Simulation summary

The Si vacancy in ordered MgGe$_{0.5}$Si$_{0.5}$N$_{2}$ (Pmn2$_{1}$) was studied in r²SCAN with HSE06 band edges (remark: further charges may be stable), where its (4+/3+) thermodynamic transition level above the valence band edge equals 0.04 eV, its (4+/3+) thermodynamic transition level below the conduction band edge equals 3.92 eV, its (3+/2+) thermodynamic transition level above the valence band edge equals 0.32 eV, its (3+/2+) thermodynamic transition level below the conduction band edge equals 3.65 eV, its (2+/+) thermodynamic transition level above the valence band edge equals 1.19 eV and its (2+/+) thermodynamic transition level below the conduction band edge equals 2.78 eV.
Within HSE06, Ga on Hf's site next to Y on Zr's site in HfZrO4 (Pc) (an ordered alloy) (remark: Ga_Hf–Y_Zr(-4) can rearrange into a lower defect; some electrons of Ga_Hf–Y_Zr(-4) may be the host's own; the host may rearrange around Ga_Hf–Y_Zr(-4)) is found to have a (2-/4-) thermodynamic transition level above the valence band edge of 5.46 eV and a (2-/4-) thermodynamic transition level below the conduction band edge of 0.12 eV.
Sn-site Sb in SnSr$_{2}$ (Pnma) was studied in HSE06, where its (+/0) thermodynamic transition level above the valence band edge equals 0.59 eV and its (+/0) thermodynamic transition level below the conduction band edge equals 0.00 eV.
V_{Th} in Ba₃ThSe₅S₂ (Imm2, no. 44) was studied in r²SCAN+rVV10 with HSE06 band edges (remark: further charges may be stable), where its (-/2-) thermodynamic transition level above the valence band edge equals 1.20 eV, its (-/2-) thermodynamic transition level below the conduction band edge equals 1.28 eV, its (2-/3-) thermodynamic transition level above the valence band edge equals 1.65 eV, its (2-/3-) thermodynamic transition level below the conduction band edge equals 0.84 eV, its (3-/4-) thermodynamic transition level above the valence band edge equals 1.74 eV and its (3-/4-) thermodynamic transition level below the conduction band edge equals 0.74 eV.
Within DD-RSH-CAM, C-site N in 15R-SiC (crystallographic site 3a located at 0, 0, 0.58) is found to have a (+/0) thermodynamic transition level above the valence band edge of 3.03 eV and a (+/0) thermodynamic transition level below the conduction band edge of 0.05 eV. Experimentally, SiC (15R, R3m) has a defect level below the conduction band of 53 meV (for N, donor, shallower sites, Hall effect) and a defect level below the conduction band of 0.032 eV (single crystal, for N, donor, thermal ionization energy at nitrogen concentration about 3e18 cm-3).
Within DD-RSH-CAM, Ag vacancy in LaAgOTe (P4/nmm) is found to have a (0/-) thermodynamic transition level above the valence band edge of 0.03 eV and a (0/-) thermodynamic transition level below the conduction band edge of 2.67 eV.
Zn-site Li in AlZn$_{2}$CuS$_{4}$ (I$\bar{4}$2m) was studied in r²SCAN with HSE06 band edges (remark: further charges may be stable), where its (0/-) thermodynamic transition level above the valence band edge equals 0.55 eV and its (0/-) thermodynamic transition level below the conduction band edge equals 2.54 eV.
Within HSE06, In-site Sn in InLiK$_{2}$As$_{2}$ (Cmce) is found to have a (+/0) thermodynamic transition level above the valence band edge of 1.40 eV and a (+/0) thermodynamic transition level below the conduction band edge of 0.02 eV.
Within r²SCAN+rVV10 with HSE06 band edges, the La vacancy in LaSrSbTe (R3m) (remark: further charges may be stable) is found to have a (2+/+) thermodynamic transition level above the valence band edge of 0.17 eV, a (2+/+) thermodynamic transition level below the conduction band edge of 0.74 eV, a (+/3-) thermodynamic transition level above the valence band edge of 0.59 eV and a (+/3-) thermodynamic transition level below the conduction band edge of 0.32 eV.
H at an interstitial site in V$_{4}$Bi$_{6}$CaO$_{20}$ (P$\bar{1}$) was studied in r²SCAN with HSE06 band edges, where its (+/0) thermodynamic transition level above the valence band edge equals 2.90 eV and its (+/0) thermodynamic transition level below the conduction band edge equals 1.08 eV.
Within r²SCAN with HSE06 band edges, O-site C in Te$_{2}$O$_{5}$ (P2$_{1}$) (crystallographic site 2a located at 0.03, 0.65, 0.1) (remark: further charges may be stable) is found to have a (2+/0) thermodynamic transition level above the valence band edge of 1.59 eV, a (2+/0) thermodynamic transition level below the conduction band edge of 1.57 eV, a (0/2-) thermodynamic transition level above the valence band edge of 2.90 eV and a (0/2-) thermodynamic transition level below the conduction band edge of 0.27 eV.
The Se vacancy in AlMg$_{2}$AgSe$_{4}$ (I$\bar{4}$2m) was studied in HSE06, where its (2+/0) thermodynamic transition level above the valence band edge equals 1.16 eV, its (2+/0) thermodynamic transition level below the conduction band edge equals 1.75 eV, its (0/-) thermodynamic transition level above the valence band edge equals 2.86 eV and its (0/-) thermodynamic transition level below the conduction band edge equals 0.05 eV.